Calculated properties

r2SCAN gives AlB2-type NbB₂(101̄1) in #191 (terminated by B over Nb) an isotropic part of the surface stress tensor (positive for tension) of 4.6 N/m.

r2SCAN with HSE06 band edges predicts that B on Si's site in Fe2TiSi in Fm-3m (in the growth that favours it most) has an energy of formation for net charge 0 with the electron chemical potential at the VBM of 3.07 eV and an energy of formation for net charge -1 with the electron chemical potential at the VBM of 3.07 eV.

r2SCAN+rVV10 with HSE06 band edges gives Al_Zn in trigonal Zn₂CaSb₂ in #164 (in the growth regime where the defect forms most readily) (remark: further charges may be stable) an energy of formation for net charge +1 with the electron chemical potential at the VBM of 0.35 eV and an energy of formation for net charge 0 with the electron chemical potential at the VBM of 0.85 eV.

r2SCAN predicts that tetragonal Au₃BaGe(100) in #129 (terminated by 2 Au over BaAuGe) has a work function Φ of 4.6 eV.

r2SCAN with HSE06 band edges predicts that interstitial Be in BeCN2 in I-4m2 (in equilibrium with the phases into which the crystal would decompose) (remark: further charges may be stable) has an energy of formation for net charge +2 with the electron chemical potential at the VBM of -1.27 eV, an energy of formation for net charge +1 with the electron chemical potential at the VBM of 1.23 eV and an energy of formation for net charge 0 with the electron chemical potential at the VBM of 1.93 eV.

r2SCAN gives Nᵢ–S_O in monoclinic HfO₂ (remark: S_O–N_i(+5) can rearrange into a lower defect; S_O–N_i(+5) may not be converged; S_O–N_i can rearrange into a lower defect; N_i can rearrange into a lower defect; a level of S_O–N_i may be missing) an E_b (energy cost of separating the pair) for S_O²⁺ + Nᵢ³⁺ -> (S_O-Nᵢ)⁵⁺ of 0.13 eV.

r2SCAN with HSE06 band edges gives S vacancy in BaPt2S3 in P41212 (site 8b at 0.17 0.26 0.75) (remark: further charges may be stable) a PL band width W(300 K) for electron capture by the +1 state of 0.29 eV.

r2SCAN+rVV10 predicts that trigonal Ca₂BaSe₃(101̄1) in #164 (terminated by half a layer of Se over Ca, Se and Ba) has an energy of occupied surface states above the valence band maximum of 0.25 eV and an isotropic part of the surface stress tensor (positive for tension) of 0.2 N/m.

HSE06 predicts that orthorhombic CaBaSi(100) in #62 (terminated by Ba over Ca, from the bulk band edges) has a VBM depth below vacuum of 2.1 eV.

r2SCAN gives chondrodite Mg₅Si₂O₈F₂(100) (terminated by Mg over F, from the bulk band edges) a VBM depth below vacuum of 6.5 eV.

r2SCAN+U gives orthorhombic Ni₃B₂O₆ in #58 a computed min. direct gap of 3.76 eV.

r2SCAN gives neutral Vac_Ag in monoclinic AgCu₂Ca₂ in #15 (silver chemical potential at its upper limit) (remark: ends as Cu on Ag's site beside a vacancy of Cu) a formation energy before geometry optimization of 1.51 eV and a variation of the total magnetic moment of 0.0 Bohr magnetons.

r2SCAN with HSE06 band edges gives Al on Si's site in NaLi3SiO4 in I41/a (remark: further charges may be stable) a number of unpaired electrons (q = 0) of 1 and a number of unpaired electrons (q = -1) of 0.00.

r2SCAN with HSE06 band edges predicts that Vac_O in monoclinic RbZnH₂Se₂O₆Cl in #13 (Wyckoff site 4g, x = 0.03, y = 0.22, z = 0.93) (remark: further charges may be stable) has a (2+/1+) thermodynamic transition level above the valence band edge of 1.68 eV, a (2+/1+) thermodynamic transition level below the conduction band edge of 4.22 eV, a (1+/0) thermodynamic transition level above the valence band edge of 2.16 eV and a (1+/0) thermodynamic transition level below the conduction band edge of 3.74 eV.

r2SCAN predicts that hexagonal Sr₃BO₃As(101̄1) in #194 (terminated by half a layer of As over Sr, from the bulk band edges) has a CBM depth below vacuum of 0.7 eV.

r2SCAN gives cubic FeGe(100) (terminated by Ge over Fe) a work function Φ of 4.5 eV.

r2SCAN predicts that the (111) surface of B2 YMg in Pm-3m (ending in half a plane of Mg over Y) has an E_surf of 1.2 J/m^2.

r2SCAN gives the (101) surface of Sr2FeO4 in I4/mmm (ending in O over Sr) a work function Φ of 4.4 eV.

r2SCAN gives the (01-12) surface of Zr8C5N3 in R-3m (ending in Zr4C3N over Zr4C2N2 and, on the other side, ending in Zr4C2N2 over Zr4C3N) a mean E_surf of 1.64 J/m^2 and an azimuthally averaged mean surface stress (tensile > 0) of 2.7 N/m.

r2SCAN gives triclinic SnPdAg₂F₈(100) in #2 (terminated by Ag over F) a displacement of surface silver atoms away from the middle of the slab of -0.69 Å.

r2SCAN with HSE06 band edges predicts that Hᵢ in wurtz-stannite CdLi₂SiS₄ (in the growth regime where the defect forms most readily) has an energy of formation for net charge +1 with the electron chemical potential at the VBM of -0.35 eV and an energy of formation for net charge -1 with the electron chemical potential at the VBM of 4.75 eV.

r2SCAN predicts that hexagonal Ga₃Ti₅(101̄1) in #193 (terminated by Ga over Ti and Ti) has an E_surf of 2.0 J/m^2.

r2SCAN with HSE06 band edges predicts that S vacancy in Sr2Zn2O2SeS in P3m1 has a (2+/0) thermodynamic transition level above the valence band edge of 1.53 eV, a (2+/0) thermodynamic transition level below the conduction band edge of 1.57 eV, a (0/1−) thermodynamic transition level above the valence band edge of 2.77 eV, a (0/1−) thermodynamic transition level below the conduction band edge of 0.33 eV, a (1−/2−) thermodynamic transition level above the valence band edge of 3.01 eV and a (1−/2−) thermodynamic transition level below the conduction band edge of 0.09 eV.

r2SCAN+rVV10 with HSE06 band edges gives C on P's site in In4As3P in P-43m a (0/1−) thermodynamic transition level above the valence band edge of 0.03 eV and a (0/1−) thermodynamic transition level below the conduction band edge of 0.62 eV.